Computed values

dissociation of adsorbed CH₃N into adsorbed CH₂N and H on Ni/Si-terminated NiSi(010) (b < a < c setting)
functional: r2SCAN+rVV10//rev-vdW-DF2
remark: the same calculation in rev-vdW-DF2 missed its lab check; the barrier may be too low, as DFT didn't follow the whole path
activation energy from the adsorbed reactant: 1.32 eV

the reaction CH3CH2OH* → CH3CHOH* + H* on Ir(111) precovered with 7.8 Cl per nm², 1.03 nm² cell
functional: rev-vdW-DF2
remark: this method missed its lab check on clean surfaces' barriers; the layer rearranges into a higher form than its reference, and a lower one may exist; the search may have missed a lower arrangement of the layer; the barrier may be too low, as DFT didn't follow the whole path
activation energy from the adsorbed reactant: 1.02 eV

the reaction MoP(PF3)* → MoP* + PF3* on Mo/N-terminated β-Mo2N(001)
functional: RPBE//rev-vdW-DF2
remark: an earlier saddle may be higher; further bonds break past the saddle
activation energy from the adsorbed reactant: 0.60 eV

decomposition of Al(CH₃)₃* to Al(CH₃)₂* + CH₃* on CH₂CHCH₂-covered Al/Co-terminated CoAl(110) at 3.3 CH₂CHCH₂/nm², supercell area of 0.91 nm²
functional: RPBE//rev-vdW-DF2
remark: only an estimate, as no saddle converged; DFT didn't follow the whole path; the reactant is unbound in this method, so this means little
activation energy from the adsorbed reactant: 0.51 eV

the reaction CH3CH2I* → CH3CHI* + H* on Ru(0001) precovered with 1.3 cod per nm², 1.59 nm² cell, cod: 1,5-cyclooctadiene
functional: r2SCAN+rVV10//rev-vdW-DF2
remark: the same calculation in rev-vdW-DF2 missed its lab check on clean surfaces' barriers; a lower path, on which other bonds change too, may exist; a reactant or product has no intact minimum; further bonds break past the saddle
activation energy from the adsorbed reactant: 0.88 eV

CH₃OH(ads) → CH₃(ads) + OH(ads) on Mo(110) at an acac precoverage of 2.3 nm⁻², 1.75 nm² cell, acac: acetylacetonate
functional: optB88-vdW//rev-vdW-DF2
remark: the same calculation in rev-vdW-DF2 missed its lab check on clean surfaces' barriers; the layer has a lower arrangement that the search missed; the barrier may be too low, as DFT didn't follow the whole path
activation energy from the adsorbed reactant: 1.14 eV
apparent activation barrier, referenced to the gas-phase reactant: 0.33 eV

reaction Co(iPr-amd)2* → Co(CH3CH(CH3)NC(CH2)NCH(CH3)CH3)(iPr-amd)* + H* on Co/Si-terminated CoSi2(110), iPr-amd: N,N'-diisopropylacetamidinate
functional: rev-vdW-DF2
remark: this method missed its lab check; the barrier may be far too high, as the path may not begin at the reactant's lowest pose
activation energy from the adsorbed reactant: 0.56 eV
apparent activation barrier, referenced to the gas-phase reactant: -2.19 eV

reaction Al(Me-amd)Cl* → Al(Me-amd)* + Cl* on Al/Cu-terminated θ-CuAl2(101), Me-amd: N,N'-dimethylacetamidinate
functional: r2SCAN+rVV10//rev-vdW-DF2
remark: the same calculation in rev-vdW-DF2 missed its lab check
activation energy from the adsorbed reactant: 0.38 eV